Computed values

Q: What does r²SCAN+rVV10 give for one CO molecule in methylated silica glass (SiCOH) with three Si atoms per methyl group (simulation cell Si30C10O55H30) (diffusion bottleneck in a single cell, Si11O11 ring, centred 1.73 Å from the closest atom of the pristine glass, closest contact O···H at 2.29 Å) (remark: not checked against measurements; the glass is a bond-switching model)?
A: The permeation barrier (highest point on the lowest-barrier path through the glass, relative to the free gas) is 0.51 eV, the overall diffusion barrier along the optimal minimum-energy path (MEP) through the glass, referenced to the lowest-energy site is 0.79 eV and the ΔE_ZPE for the barrier to permeation is 0.04 eV.

Q: What does HSE06 give for substitutional beryllium in carbon (space group Fd-3m, #227) (net spin moment: 2 μB for charge 0, 1 μB for charge -1) (remark: the spin is unsure; such energies were too low in their lab check)?
A: The classical (Franck-Condon) emission energy for radiative electron capture at charge 0 is 4.01 eV, the vertical photoionization energy for electron emission from charge state -1 is 4.50 eV, the E_em^vert (h⁺ capture, initial q = -1) is 0.79 eV and the vertical photoionization energy for hole emission from charge state 0 is 1.28 eV.

Q: What does PBEsol on r²SCAN+rVV10 geometries give for perovskite SrTiO3 with 4 Ca for Sr in 8 formula units (one quasi-random cell, (001) film at -1% biaxial strain, space group Pm, pseudocubic axes a ≤ b) (remark: this method missed its lab check; for one orientation of the dopants)?
A: The electronic contribution to the permittivity along a is 6.20, the ε^∞_bb is 6.26 and the ε_∞ (E ∥ c) is 5.83.

Q: What does BEEF-vdW on rescaled rev-vdW-DF2 geometries give for the Si-terminated NiSi2(111) surface with one Si atom at 4.6 Å depth replaced by Ag (remark: the same calculation in rev-vdW-DF2 missed its lab check on pure metals)?
A: The reaction energy ΔE for host + Ag(s) → Ag-substituted host + Si(s) is 0.70 eV.

Q: What does rev-vdW-DF2 give for N(CH3)2(a) → CH3NCH2(a) + H(a) on HfN(100)-Hf/N (remark: not checked against measurements; the program warned about an electronic state)?
A: The reaction energy E_rxn, non-interacting separate adsorbates is 0.17 eV.

Q: What does RPBE on rescaled r²SCAN geometries give for a free-standing 0.7 nm thick (110) film of Ta (space group Im-3m) (3 atomic layers, with 6.5 Cl atoms/nm² adsorbed in an ordered layer on the top face, 300 K, current along [1-1-1]) (remark: not checked against measurements)?
A: The ballistic Landauer conductance per unit width at μ − E_F = -0.2 eV is 8.90 G₀/nm, the ballistic Landauer conductance per unit width at μ − E_F = -0.1 eV is 9.30 G₀/nm, the ballistic Landauer conductance per unit width at μ − E_F = +0.1 eV is 8.89 G₀/nm and the ballistic Landauer conductance per unit width at μ − E_F = +0.2 eV is 9.12 G₀/nm.

Q: What does CCSD(T)//ωB97X-D3(BJ) give for gaseous CClBrI2 (name: bromochlorodiiodomethane) (remark: not checked against measurements)?
A: The adiabatic ionization energy (rearranged cation) is 9.20 eV, the vertical first electron affinity is 1.10 eV, the adiabatic EA is 1.84 eV and the E(neutral) − E(anion) at the anion's equilibrium geometry is 2.56 eV.

Task: estimate the rev-vdW-DF2//r²SCAN+rVV10 result for adsorption system of MoO2Cl2 on hydroxylated ZrO2(-111) (monoclinic phase), 4.5 bridging OH nm^-2 (coverage 0.75 × 10¹⁴ cm⁻², molecular state) (remark: not checked against measurements; a bond of the surface opens).
Answer: binding energy to the surface (negative if bound) -2.21 eV